| formula | case | method | remark | stable charge across the gap of amorphous InGa3Zn2O8 [e] |
|---|---|---|---|---|
| O-deficient site (V_O) with added Cl close to the a-Al2O3/a-InGa3Zn2O8 interface | 0.3 Å into the amorphous InGa3Zn2O8 from interface 1 | DFT-HSE06 | one site in one model; shallow levels aren't counted | 1 |
| interstitial H near the interface of amorphous HfO2 on amorphous InGa3Zn2O8 | 0.9 Å into the amorphous InGa3Zn2O8 from interface 1, bonded to 1 O at charge +1, bonded to 1 O at charge -1 | DFT-HSE06 | one site in one model; shallow levels aren't counted | 1 |